DFT results

| Formula | Space group | System | Functional | Result |
|---|---|---|---|---|
| Lu<sub>2</sub>TiO<sub>5</sub> | Cmcm | - | the study of doping limits (r2SCAN, against HSE06's band edges) | E<sub>C</sub> − E<sub>F</sub> at the n-type doping limit 0.54 eV |
| Hf2Ti2N3 | C2/m | neutral N vacancy | DFT (r2SCAN) | vacancy-induced change in total magnetic moment 0.00 μ_B |
| SrMoO3 | Imma | - | DFT (r2SCAN) | net magnetization 0.00 μ_B/atom |
| LiRhIn<sub>2</sub> | Fm-3m | - | DFT (r2SCAN) | calculated density 8.35 g/cm^3; ΔE vs. competing phases -20 meV per atom; energy of cohesion 3.45 eV atom⁻¹; DOS(E<sub>F</sub>) 0.35 per eV per atom |